Calculated properties

When Be4Ni3B3 [P63mc] is calculated with PBE, the E_form is -0.18 eV/atom.
We ran r2SCAN+U on MoFe5Li4O10 [P-1] and found that its E_form is -1.84 eV/atom.
When B14Se5 [Cm] is calculated with r2SCAN+rVV10, the E_form is -0.17 eV/atom.
When LuSeF [Pnma] is calculated with r2SCAN, the E_form is -3.12 eV/atom.
We ran r2SCAN on LiSbB2O6 [P-31c] and found that its E_form is -2.20 eV/atom.
We ran r2SCAN on Al2BeCu2Zr [Cmmm] and found that its E_form is -0.36 eV/atom.
We ran r2SCAN on RhPS [Pmn21] and found that its E_form is -0.84 eV/atom.
When AlSiTe3 [R-3] is calculated with r2SCAN+rVV10, the E_form is -0.33 eV/atom.
We ran HSE06 on Y2HfO5 [Cmcm] and found that its E_form is -3.69 eV/atom.
When La2H3Se [P-3m1] is calculated with r2SCAN, the E_form is -1.18 eV/atom.
We ran r2SCAN+rVV10 on SnCdCa [P-62m] and found that its E_form is -0.60 eV/atom.
When TlInSe2 [P63/mmc] is calculated with r2SCAN+rVV10, the E_form is -0.65 eV/atom.
We ran r2SCAN+U on MgNiO3 [R-3] and found that its E_form is -1.66 eV/atom.
When RbPt4Sb2 [Cmmm] is calculated with r2SCAN+rVV10, the E_form is -0.36 eV/atom.
We ran r2SCAN+rVV10 on CsNaVSe3 [Cmcm] and found that its E_form is -1.18 eV/atom.
When Li4SeO5 [I4/m] is calculated with r2SCAN, the E_form is -1.65 eV/atom.
When AlSbI6 [C2/m] is calculated with r2SCAN+D4, the E_form is -0.56 eV/atom.
We ran r2SCANh on NbCd2LuO6 [R3] and found that its E_form is -2.52 eV/atom.
We ran PBE on SnCaSr [P-62m] and found that its E_form is -0.66 eV/atom.
When NiBe2S3 [P42/mmc] is calculated with r2SCAN, the E_form is -0.92 eV/atom.
We ran r2SCAN on Au4K5O8F [P4/m] and found that its E_form is -1.10 eV/atom.
We ran r2SCAN on CaCN2 [Cmc21] and found that its E_form is -0.73 eV/atom. Measurements on CaCN2 (R-3m) find a formation enthalpy of -84 kcal/mol (298 K).
When Zr3LuTlS8 [Cm] is calculated with r2SCAN+rVV10, the E_form is -1.74 eV/atom.
When GaVTi4Te2 [I4/mcm] is calculated with r2SCAN, the E_form is -0.53 eV/atom.
When BPO4 [Pc] is calculated with HSE06, the E_form is -2.41 eV/atom.
We ran PBE on MnLa2I [Fd-3m] and found that its E_form is -0.19 eV/atom.
We ran r2SCAN on Mg2Hf5O12 [P-1] and found that its E_form is -3.58 eV/atom.
We ran r2SCAN on UThN2 [I41/amd] and found that its E_form is -1.58 eV/atom.
We ran r2SCAN on RuMn3C [P-4m2] and found that its E_form is 0.03 eV/atom.
When LaHgGa [P63mc] is calculated with r2SCAN, the E_form is -0.69 eV/atom.
When Mn9O10 [P2] is calculated with r2SCAN+U, the E_form is -1.86 eV/atom.
When Ti2MnO5 [Cmcm] is calculated with PBE, the E_form is -2.64 eV/atom.